Q: What does PBEsol give for KSSbTe [P21/m, #11]?
A: The atomic volume is 29.9 A^3/atom.

Q: What does PBEsol give for Sc4AuAg2Cd [R-3m]?
A: The DOS near EF (about ±0.4 eV) is 0.960 states/eV per atom.

Task: estimate the WC result for Hf2RuTa2W [P4/mmm, #123] ((1+1) SL).
Answer: DOS near EF (about ±0.4 eV) 0.938 states/eV per atom

Task: estimate the PET-OMat-S (machine-learned potential) result for GaGeIr2 [Pmc21, #26] ((1+1) SL).
Answer: bulk elastic modulus 177 GPa

Task: estimate the vdW-DF-cx result for In2LiSnSr [I4mm, #107].
Answer: DOS near EF (about ±0.4 eV) 0.226 states/eV per atom

Q: What does r²SCAN give for Pd4AgAuSn2 [P4/mmm] (1 + 1 superlattice)?
A: The formation energy is -0.37 eV per atom.

Task: estimate the r²SCAN result for Hf4ZrTiN2 [Cmmm] (2 + 2 superlattice).
Answer: crystallographic density Dx 10.72 g/cm3, mean nearest-neighbour distance 2.207 angstrom, cell length a 4.752 angstrom, unit-cell edge length b 9.088 angstrom, lattice parameter c 12.64 angstrom and average distance from Zr to its 2 nearest neighbors 2.376 angstrom

Q: What does r²SCAN give for HfTiNi3CuGa2 [P3m1] (2 + 2 superlattice)?
A: The DOS near EF (about ±0.4 eV) is 0.493 states/eV per atom.